DFT results

At the LAK ΔSCF on r2SCAN geometries level, an O atom (of a hydroxyl; neighbours Zn at 2.02 Å (which has 5 O), Zn at 2.08 Å (4 O), In at 2.41 Å (3 O); H at 0.976 Å; 0.98 Å from the defect) at interstitial H (charge -1; as a hydroxyl; nearest metals Zn at 2.4 Å, Zn at 2.4 Å, In at 2.6 Å, Zn at 2.7 Å and Zn at 2.7 Å) in amorphous mixed oxide of indium, gallium and zinc in the atomic proportions 1:3:6 (remark: a learned potential made the glass; metals trap two of the electrons, and in HSE06 such forms are almost never as stable as charge +1; without the cell's charged background, about 0.2 eV higher per unit of positive charge) shows an O 1s core-level binding energy shift relative to the O average in the defect-free film of 1.34 eV.
According to CCSD(T)//ωB97X-D3(BJ), the abstraction reaction WO2Cl2 + SiH3 → WO2Cl + SiH3Cl in the gas phase (remark: the same calculation in ωB97M-V missed its lab check on activation energies; strong spin-orbit coupling is left out; its basis overbinds saddles with such heavy atoms, so the barrier is probably too low) has an enthalpy of the doublet transition state relative to the separated reactants at 298 K of -6.1 kJ/mol.
According to r2SCAN+rVV10//rev-vdW-DF2, cyclo[CH(SiCl3)CHCHCHCH](ads) on NbSi2(10-12), Si-terminated (remark: the same calculation in rev-vdW-DF2 missed its lab check) has a ΔE_ads (negative for stable adsorption) of -1.56 eV and an energy of formation from HCl(g), SiH4(g), CH4(g) and H2(g) of 2.52 eV.
At the rev-vdW-DF2 level, the CHCHC adsorbate on Rh(111) shows a net Bader charge of the adsorbate of -0.47 e, a work function shift on adsorption at 1 adsorbate per 1.01 nm² of -0.44 eV and a top harmonic vibrational frequency of the adsorbed species of 3023 cm^-1.
According to LC-ωPBE-D3(BJ)/SMD//B3LYP-D4, the breaking of the Si-N bond in a cluster model of SiCN, Si(OH)3-N(CH3)2, on reaction with OH⁻ in the aqueous phase (3 further explicit waters, etchant at 1 mol/L, associative path) (remark: this method missed its lab check) has a relative Gibbs energy of the pre-reactive complex (25 °C, separated reactants as zero) of -3.6 kJ/mol, a ΔG‡(TS1) relative to separated reactants (Si–O formation + 2 H transfers, 25 °C) of 47.0 kJ/mol, a free energy ΔG of the reaction intermediate referenced to infinitely separated reactants (adduct, 25 °C) of -14.8 kJ/mol, a G(TS2) − G(separated reactants) for the Si–N bond-breaking step at 25 °C of -9.9 kJ/mol and a G_rel of the product complex (25 °C, reference: infinitely separated reactants) of -53.9 kJ/mol.
According to ωB97M-V//ωB97X-D3(BJ), dissociative ionization of gaseous InCl(NH2)2 by electron impact to give InCl(NH2) + NH2⁺ + 2 e⁻ (remark: not checked against measurements) has a thermochemical onset at 0 K of 14.13 eV.
According to DFT (r2SCAN), potassium on the aluminum site (KAl) in B3 AlAs has a distance between K and its nearest neighbor As in the +1 charge state of 2.92 Å, an off-centre displacement of the K atom at charge +1 of 1.24 Å, a distance between K and its nearest neighbor As in the 0 charge state of 2.89 Å, an off-centre displacement of the K atom at charge 0 of 1.24 Å, a distance between K and its nearest neighbor As in the -1 charge state of 2.79 Å and an off-centre displacement of the K atom at charge -1 of 0.97 Å.
At the r2SCAN+rVV10 level, a parallel bilayer of PtS2 on HfS2 in AbC CaB stacking (sites lettered from the bottom, anions in capitals, strained to a common lattice) (remark: not checked against measurements) shows a ΔE relative to AbC AbC stacking of 85.69 meV per unit cell, a vdW gap d_vdW (atomic plane to atomic plane) of 3.640 Å and a potential step (top vacuum minus bottom vacuum) of 67.0 mV.